DFT results

Within r2SCAN+rVV10, hexagonal Ti(0001) on orthorhombic ScAlN2(100) [wurtzite (11-20)] is found to have a shortest interfacial contact distance of 2.20 Å and an interfacial dipole energy of 0.85 eV. Se substituting for Si at the NiSi(100)/Si(111) interface (0.65×10¹⁴ cm⁻²) was studied in r²SCAN (remark: the contact is strongly strained; an idealized interface; this method failed its lab check), where its solute segregation energy ΔE_seg referenced to a bulk-like site in Si equals -1.43 eV and its E(solute at interface) − E(solute in bulk NiSi) equals -1.17 eV. Within r²SCAN, crystalline MoC on amorphous Al2O3 with 7 O/nm² between them (remark: a learned potential made the glass; this method failed its lab check) is found to have a Φm,eff of 5.162 eV. Ho0.9Ga0.1O1.5/GaN was studied in r2SCAN with hybrid band edges (remark: a learned potential made the glass; 4f levels left out), where its valence-edge offset (barrier for holes) equals 0.953 eV. Within r2SCAN+rVV10, orthorhombic GeSe(100) on tetragonal Sr4P2O(001) is found to have an interfacial work of separation of 0.94 J m-2, a shortest interfacial contact distance of 2.47 Å and an interfacial dipole energy of 1.56 eV. HfGe2 in contact with 6H-SiC(000-1) was studied in r²SCAN, where its γ_int equals 1.41 J m-2. cubic TbNiSb(100) on cubic SrZrO3(100) was studied in r2SCAN+rVV10, where its interfacial work of separation equals 1.57 J m-2, its shortest interfacial contact distance equals 1.91 Å and its interfacial dipole energy equals 1.46 eV. Within r2SCAN+rVV10, orthorhombic NaMgF3(010) on orthorhombic Bi2TeO5(100) is found to have an interfacial work of separation of 0.80 J m-2, a shortest interfacial contact distance of 2.12 Å and an interfacial dipole energy of 0.43 eV. Within HSE06 + spin-orbit coupling, the interface of GaP0.25As0.75 with Ga0.5625In0.4375P (substrate: Ga0.5625In0.4375P(001)) is found to have a ΔEc (Ga0.5625In0.4375P relative to GaP0.25As0.75) of 0.049 eV, a ΔEv (GaP0.25As0.75 relative to Ga0.5625In0.4375P) of 0.389 eV, a calculated Eg(GaAs0.75P0.25) of 1.556 eV and a calculated Eg(In0.4375Ga0.5625P) of 1.994 eV. Within r2SCAN+rVV10, tetragonal Ti5Te4(100) on orthorhombic SiS2(110) is found to have a shortest interfacial contact distance of 2.65 Å and an interfacial dipole energy of 0.20 eV. MnPd3 in contact with 4H-SiC(000-1) was studied in r2SCAN with HSE06 band edges (remark: this method failed its lab check), where its n-type SBH equals 1.01 eV and its p-type SBH equals 2.12 eV. Within r2SCAN+rVV10, cubic Au(100) on tetragonal Ba3In2O6(001) is found to have a shortest interfacial contact distance of 2.47 Å and an interfacial dipole energy of 2.22 eV. Within r²SCAN, germanium substituted for gallium or indium at the interface between In0.5Ga0.5As and the InP(001) substrate (0.72×10¹⁴ cm⁻²) is found to have an E(solute at interface) − E(solute in bulk InP) of -0.17 eV and an E(solute at interface) − E(solute in bulk In0.5Ga0.5As) of 0.07 eV. V in contact with CdS(0001) was studied in r²SCAN, where its γ_int equals -0.54 J m-2. cubic V3Sb(100) on tetragonal Ba3SiO5(001) was studied in r2SCAN+rVV10, where its shortest interfacial contact distance equals 1.95 Å and its interfacial dipole energy equals 3.52 eV. Zr0.8Mg0.2O1.54N0.17/GaN was studied in r²SCAN (remark: a learned potential made the glass), where its insulator density equals 4.901 g/cm³ and its optical permittivity of the dielectric equals 4.441.